Computed values

ZrO2 (zirconium oxide) [#137]
functional: r²SCAN
ΔH_f: -3.72 eV per atom
observed: ZrO2 (monoclinic, P21/c): formation enthalpy -3.78 eV/atom (298 K)